DFT results

## Ag2PuF6 (Immm)
r2SCAN+U results
Ag 4d PDOS per atom integrated over occupied states: 10
VBM-referenced center of mass of the occupied Ag 4d partial DOS: -0.65 eV
Pu 6d PDOS per atom integrated over occupied states: 1.1
VBM-referenced center of mass of the occupied Pu 6d partial DOS: -5.21 eV
Pu 5f PDOS per atom integrated over occupied states: 4.6
VBM-referenced center of mass of the occupied Pu 5f partial DOS: -2.33 eV

## lanthanum titanium oxide (La5Ti5O17) (Pnnm)
r2SCAN+U results
volume magnetization μ_0M: 0.034 T
degree of spin polarisation at the Fermi energy: 91 %